First-principles data

r2SCAN gives the Σ11 (113)[1-10] symmetric tilt grain boundary in fcc Ir (pulled along its normal at 0 K with the lateral lattice held, 22-site bicrystal 2.7 Å across at its narrowest with boundaries 13 Å apart, 450 eV cutoff, strain counted from the clean bicrystal's length) a distance between the Ir-Ir neighbours that the load stretches most (at 0% strain) of 2.59 Å and a maximum void radius under 0% tensile strain, atomic radii not subtracted of 2.0 Å.